Calculated properties

[rev-vdW-DF2] otherwise H-covered Si(110), band of the Si-H stretch of SiH bonded to three Si (the lower in wavenumber of 2 such; one mode per cell) at the reacting site after the step H2O(g) → OH* + H* (at two bonded surface atoms (bare Si and bare Si)), 1.3 nm² cell (remark: the product may have lower forms): harmonic frequency = 2016 cm⁻¹
[DFT (PBEsol)] clean Mo(110), band of the antisymmetric Ta-Cl stretch of Cl bonded to Mo and Ta (mixed with the symmetric Mo-Cl stretch of Cl bonded to three Mo; one mode per cell) at the reacting site after the step TaCl5 → TaCl4* + Cl*, 1.1 nm² surface cell (remark: such values missed their lab check in r2SCAN+rVV10; the product may have lower forms): harmonic frequency = 309 cm⁻¹
[rev-vdW-DF2] α-cristobalite SiO₂(101) surface with 4.9 single silanol groups per nm², band of the Si-O stretch of O bonded to Hf and Si (one mode per cell) at the reacting site after the step O-H* + HfCp(NMe2)3 → O-Hf(NMe2)3* + CpH, 1.6 nm² surface cell (remark: such values missed their lab check in r2SCAN+rVV10; the product may have lower forms): harmonic frequency = 1040 cm⁻¹
[rev-vdW-DF2] hydroxylated h-La₂O₃(0001) (10.0 OH nm⁻²), band of the Hf-O stretch of OH bonded to Hf and two La (mixed with the skeletal bend at La bonded to eight O; one mode per cell) at the reacting site after the step O-HfCl3* + H2O → O-HfCl2(OH)* + HCl (earlier: HfCl4 binds at O-H and loses Cl as HCl), 1.2 nm² surface cell (remark: such values missed their lab check in r2SCAN+rVV10; one of several forms of this termination; the product may have lower forms; less sure, as it couples to atoms that were held): harmonic frequency = 463 cm⁻¹
[r2SCAN+rVV10] clean Ru(0001), band of the C-H stretch of CH2 bonded to C and three Ru (the lower in wavenumber of 2 such; one mode per cell) at the reacting site after the step ZnEt* → Zn* + Et* (earlier: ZnEt2 dissociates at its bond to Et), 1.0 nm² surface cell (remark: such values missed their lab check in r2SCAN+rVV10; the product may have lower forms): harmonic frequency = 2391 cm⁻¹, vibrational wavenumber in the harmonic approximation with hydrogen exchanged for deuterium = 1738 cm⁻¹
[r2SCAN+rVV10] hydroxyl-covered (0001) face of alpha-Al₂O₃ with 15.3 bridged OH groups/nm², band of the bend of OH bonded to two Al (the 3rd highest in wavenumber of 3 such; one mode per cell) at the reacting site after the step O-SiMe3* + Al2Me6 → O-Al2Me5* + SiMe4 (earlier: SiMe3(NMe2) binds at O-H and loses NMe2 as HNMe2), 1.4 nm² surface cell (remark: such values missed their lab check in r2SCAN+rVV10; the product may have lower forms; less sure, as it couples to atoms that were held): harmonic frequency = 811 cm⁻¹, vibrational wavenumber in the harmonic approximation with hydrogen exchanged for deuterium = 642 cm⁻¹
[rev-vdW-DF2] HfO₂(1̄11) (monoclinic, hydroxylated, terminal OH 2.3/nm², bridging OH 2.3/nm²), band of the bend of OH bonded to Hf (one mode per cell) at the reacting site before the step O-H* + SiCl4 → O-SiCl3* + HCl, 1.3 nm² surface cell (remark: such values missed their lab check in r2SCAN+rVV10): harmonic frequency = 682 cm⁻¹
[r2SCAN+rVV10] clean Cu(111), band of the S-C stretch of CH2 bonded to C and S (one mode per cell) at the reacting site after the step EtSH → SEt* + H* (EtSH dissociates at a bond to H), 0.9 nm² surface cell (remark: such values missed their lab check in r2SCAN+rVV10; the product may have lower forms): harmonic frequency = 605 cm⁻¹, vibrational wavenumber in the harmonic approximation with hydrogen exchanged for deuterium = 568 cm⁻¹
[DFT (PBEsol)] (0001) face of beta-Si₃N₄ carrying 6.0 NH₂ sites and 6.0 NH sites per nm², band of the symmetric C-H stretch of CH2 bonded to two C (one mode per cell) at the reacting site after the step N-H* + Ru(EtCp)(dmpd) → N-Ru(EtCp)* + Hdmpd (dmpd = 2,4-dimethylpentadienyl), 1.5 nm² surface cell (remark: such values missed their lab check in r2SCAN+rVV10; the product may have lower forms): harmonic frequency = 2914 cm⁻¹
[r2SCAN meta-GGA] GaN, N self-interstitial complexed with the N self-interstitial (Nᵢ–Nᵢ), charge 0, C1 symmetry, local vibrational mode: the highest of 7 found about its light atoms, shared by the defect's N and N: harmonic vibrational frequency = 1555 cm⁻¹, harmonic wavenumber ν̃ with both of the defect's nitrogen-14 atoms replaced by nitrogen-15 = 1503 cm⁻¹
[RPBE at r2SCAN's lattice] bixbyite In2O3 (Ia-3), Al on In's site next to N on O's site, charge +2, C1 symmetry, local vibrational mode: the highest of 3 found about its light atoms, mainly a stretch of O-N (remark: its lab check passed, but had no case like this): harmonic vibrational frequency = 1007 cm⁻¹
[PBEsol at r2SCAN's lattice] 4H-SiC (P63mc), Ga on Si's site next to interstitial O, 4H polytype, charge 0, Cs symmetry, local vibrational mode: the highest of 2, mainly a stretch of C-O: harmonic vibrational frequency = 1271 cm⁻¹
[r2SCAN+rVV10] amorphous InGaZnO₄ with 6.9 OH/nm², band of the Ga-O stretch of O bonded to Ga, Hf, In and Zn (mixed with the Zn-O stretch of O bonded to Ga, Hf, In and Zn; one mode per cell) at the reacting site after the step O-HfCl3* + H2O → O-HfCl2(OH)* + HCl (earlier: HfCl4 binds at O-H and loses Cl as HCl), 1.2 nm² surface cell (remark: such values missed their lab check in r2SCAN+rVV10; one small patch, and a learned potential made the glass; other bonds also changed, which the equation doesn't show; the product may have lower forms): harmonic frequency = 603 cm⁻¹, vibrational wavenumber in the harmonic approximation with hydrogen exchanged for deuterium = 601 cm⁻¹
[DFT (PBEsol)] clean Rh(111), band of the symmetric Rh-Al stretch of Al bonded to two C and three Rh (mixed with the motion of the slab's own bonds; one mode per cell) at the reacting site before the step Cl* + AlMe2* → AlMe2Cl (earlier: AlMe2Cl monomer dissociates at its bond to Cl), 1.0 nm² surface cell (remark: such values missed their lab check in r2SCAN+rVV10): harmonic frequency = 298 cm⁻¹